First-principles data

gallium aluminum nitride (GaAlN2) (space group P3m1, #156), (11-20) surface, 9.4 Å film | DFT (PBEsol) | surface energy 2.13 J/m2
SnSiGe2 (space group Fmm2, #42), (010) surface, 4.9 Å film, hydrogen-capped | PBE+D3 (remark: doubtful: it includes the strain energy of another functional's geometry) | surface energy relative to the bulk and H2 molecules 0.558 J/m²
Zr2V2GeSi (space group P4mm, #99) | r2SCAN+rVV10 | density of states within about 0.4 eV of the Fermi level 0.474 states/eV per atom
Ga2NP (space group P3m1), (11-20) surface, 7.1 Å film | DFT (PBE) | mean distance to the nearest neighbour 2.019 Å | distance between the film's outermost nuclei 6.397 Å | shortest distance between two atoms 1.871 Å
InAlPAs (space group R3m) | MACE-MPA-0 (machine-learned potential) | formation energy -0.34 eV/atom
magnesium zinc oxide (Mg2ZnO3) (space group P-3m1, #164), Vac_Zn× defect, 24-atom cell | PBEsol+D3(BJ) | net spin moment of the cell 2 μB | largest spin moment on one atom 0.246 μB
LiTiO2 (space group I41/amd) | r2SCAN meta-GGA | volume 8.6 Å³/atom
sellaite (magnesium fluoride), Vac_F× defect, 24-atom cell | PBE+D3(BJ) (remark: doubtful: a missing or small moment may come from starting with too little spin, or none) | net spin moment of the cell 0.000 μB | largest spin moment on one atom 0.000 μB
Bi3SbTe6 (space group Pm, #6) | LDA (VWN) (remark: doubtful: it includes the strain energy of another functional's geometry) | energy of mixing from Bi2Te3 and Sb2Te3 in the R-3m structure 1.348 meV/atom
Ge3Si (space group P3m1, #156), Cu_i× defect, 36-atom cell, Ge-rich | SCAN (remark: doubtful: it includes the strain energy of another functional's geometry) | formation energy 1.52 eV
WTiTe3Se, 2D slab | DFT (PBEsol) | density of states within about 0.4 eV of the Fermi level 0.637 states/eV per atom | energy of mixing from WTiTe4 and WTiSe4 as such sheets -15.16 meV/atom
titanium palladium silicide (TiPdSi2) (space group Pmc2_1, #26), (010) surface, 4.8 Å film | DFT (PBEsol) | ionization potential 4.75 eV